YZn4Ga2 [#65], (110) surface plane, 11.6-Å-thick slab; GGA-PBEsol; mean density of states in a window of roughly ±0.2 eV centred on EF: 0.346 states/eV per atom